Calculated properties

16H polytype of CdI₂ (P6₃mc, #186), nanosheet, 1L nanosheet / r²SCAN+D3(BJ) / electron affinity χ: 3.72 eV
Sc3CF3 (R-3), sheet, 1 layer / optB88-vdW / computed band-gap energy: 0.00 eV
trigonal In₂AlPAs₂ (P3̄m1, #164), (101̄0) surface plane, 6.7 Å thin film / DFT-PBEsol (remark: doubtful) / workfunction: 4.25 eV
monoclinic ordered Sc₀.₃₇₅In₀.₃₇₅Ga₀.₂₅N (P2/m, #10), magnesium incorporated on the gallium sublattice (site 2 of 2), substitution level 1/4 / DFT-r2SCAN / substitution energy E_sub: -0.82 eV
tetragonal Nb₂MoGa₂ intermetallic (P4/mbm, #127), (1 0 0) surface plane, 13.5 Å thin film / r²SCAN+SOC / density of states within about 0.2 eV of the Fermi energy: 0.584 states/eV per atom
BaMnS2O8 (R-3), neutral Mn interstitial, 36-atom cell, from the pure elements / r²SCAN+rVV10 (remark: doubtful: it includes the strain energy of another functional's geometry) / energy of formation: 2.50 eV
rhombohedral ordered Sc₂Al₀.₂₅In₀.₇₅Se (R3̄m, #166) / SevenNet-l3i5 (machine-learned potential) / V/N: 21.9 Å^3/atom
TlSe-type In₀.₅Ga₀.₅Te / DFT-r2SCAN / formation energy from the elements: -0.36 eV/atom
tetragonal Hf₃CN₂ (P4/mmm, #123), neutral nitrogen vacancy (site 3 of 3), calculated in a cell of 48 atoms / DFT-PBEsol / density of states within about 0.4 eV of the Fermi energy: 0.241 states/eV per atom
monoclinic Ca₂PdAuAl₂Ge₂ (Pm, #6) / DFT-PBEsol (remark: doubtful) / enthalpy of mixing ΔH_mix from the R3m end members CaPdAlGe and CaAuAlGe: -13.62 meV per atom
hexagonal Hf₅CuPb₃ intermetallic (P6₃/mcm, #193), tantalum incorporated on the hafnium sublattice (8-fold site), 5% Ta substitution / DFT-HSE06 / density of states within about 0.4 eV of the Fermi energy: 0.587 states/eV per atom
Ta3W2 (I4/mmm), Re substituting for W, 1 in 10 / TM (remark: doubtful: it includes the strain energy of another functional's geometry) / substitution energy E_sub: -0.84 eV
orthorhombic ordered Ba₀.₇₅Sr₀.₂₅O (Cmmm, #65) / DFT-HSE06 / computed widest DOS gap near the Fermi level EF: 3.423 eV / computed HOMO-LUMO energy gap ΔEHL: 3.423 eV
orthorhombic AgC₄N₃ (Ima2, #46) / HLE16 (remark: doubtful) / conduction-band effective mass: 5.80 m₀
SnSi11 (C222), neutral Sn vacancy, 48-atom cell / TASK (remark: doubtful) / net spin magnetic moment per cell: 0.248 μB / largest atomic spin magnetic moment: 0.040 μB
orthorhombic AgCoCl₃ (silver cobalt chloride) (Cmc2₁, #36), nanosheet, 2 ML / HSE06+D3 (remark: not the ground state) / nearest-neighbor distance averaged over all atoms: 2.342 Å / distance between the outermost atomic planes: 18.54 Å / mean interlayer d-spacing: 10.35 Å